Sn4Pb2CaBaO12 (P4/mmm) by DFT (PBEsol) (remark: doubtful: the cell and its end members may not have kept one structure) -> energy of mixing ΔE_mix (reference states: BaPbSn2O6 and CaPbSn2O6, both in space group P4/mmm) 2.770 meV atom⁻¹